Computed values

1. α-Zn2V2O7 in C2/c: DFT (PBEsol) (remark: without LO-TO splitting) ω_max(Γ) 964 cm-1
2. monoclinic Y₂Ni₂CSi₂ in #12, at 1.5 GPa: rMS-RPBEl calculated E_gap 0.00 eV
3. TiRhNiCu in Pmmm, on the lattice of HfRhNiCu: OFR2 density of states N(E) averaged over approximately E_F ± 0.2 eV 0.386 states/eV per atom, mean magnitude of the group velocity on the Fermi surface 2.351 10⁵ m/s, maximum spin magnetic moment on a single atom 0.000 μ_B
4. cubic TiRhCuGa intermetallic in #216, -1.2% biaxial strain in the (111) plane: PET-OMat-S (machine-learned potential) frequency of the lowest Γ-point optical mode (negative values denote imaginary frequencies) 99.73 cm-1
5. trigonal CaZn₃SSe₃ in #156: optB88-vdW calculated E_gap 1.28 eV
6. trigonal Ba₂SrTi₃O₉ (barium strontium titanium oxide) in #156: rigid-ion Morse (force field) (remark: doubtful; without LO-TO splitting) ω_max(Γ) 760 cm-1
7. Rh2CuV in Fm-3m: HSE06 hybrid DFT V/N 12.8 Å³/atom
8. trigonal RaPbSO₆ in #149: DFT (PBEsol) bulk elastic modulus 92 GPa
9. PdSb2 in Pnnm: optB88-vdW ΔE_f -0.30 eV atom⁻¹
10. orthorhombic CsNa₂Bi intermetallic in #59, at 6 GPa: HSE06 hybrid DFT calculated E_gap 1.06 eV
11. cubic LaCu₄In intermetallic in #216, -2% biaxial strain in the (001) plane: r2SCAN meta-GGA frequency of the lowest Γ-point optical mode (negative values denote imaginary frequencies) 100.4 cm-1
12. monoclinic In₂CuGa₃O₆ (indium copper gallium oxide) in #12, +1.5% biaxial strain in the (001) plane: MACE-MPA-0 (machine-learned potential) V/N 13.0 Å³/atom
13. Hf2ZrTeS4Se in Cm: rVV10 V/N 25.2 Å³/atom
14. orthorhombic PtPdCo₂Ni₂ intermetallic in #44: HSE06 hybrid DFT density of states N(E) averaged over approximately E_F ± 0.4 eV 0.226 states/eV per atom, DOS spin polarization near E_F 14.46 %, maximum zone-centre phonon frequency ω_max of the modelled cell 416.0 cm-1, maximum spin magnetic moment on a single atom 2.278 μ_B
15. Mg2SiGe2 in Cm: r2SCAN meta-GGA ΔE_f 0.07 eV atom⁻¹
16. tetragonal PdCu₄ intermetallic in #87: HSE06 hybrid DFT (remark: without LO-TO splitting) ω_max(Γ) 211 cm-1
17. trigonal ZrP₂O₆F₂ in #164, +3% biaxial strain in the (0001) plane: r²SCAN+D3(BJ) (remark: without LO-TO splitting) ω_max(Γ) 1115 cm-1
18. LaCN2Br in P21/m: DFT (PBEsol) one-third of the trace of the high-frequency dielectric tensor 5.286, directionally averaged long-wavelength refractive index 2.299
19. monoclinic CdHg₅Se₂Te₄ in #8, at 1 GPa: MACE-MPA-0 (machine-learned potential) V/N 34.0 Å³/atom
20. In4PAs2Sb in P-42m: DFT-LDA V/N 28.0 Å³/atom
21. monoclinic Nb₂VMo intermetallic in #5: DFT-LDA (remark: doubtful: it includes the strain energy of another functional's geometry) alloy formation enthalpy from the Immm parent compounds V₃Mo and Nb₃Mo 38.33 meV per atom
22. monoclinic Pt₃S₂Se₄ in #8: r²SCAN+D3(BJ) (remark: doubtful: the gap is so narrow that the bands may be crossed or inverted) calculated E_gap 0.11 eV
23. trigonal Ni₂Ga₂Sn intermetallic in #164: PET-OMat-S (machine-learned potential) second-order elastic constant C44 38.82 GPa, Hill-averaged Poisson ratio 0.324, polycrystalline P-wave velocity 4.528 km s⁻¹, v_t (polycrystal) 2.309 km s⁻¹, elastic Debye temperature θ_D 307.2 K
24. orthorhombic Cs₂RbKI₄ (cesium rubidium potassium iodide) in #65: DFT-LDA (remark: doubtful) directional harmonic mean hole mass ⟨1/m_h*⟩⁻¹ 0.829 m0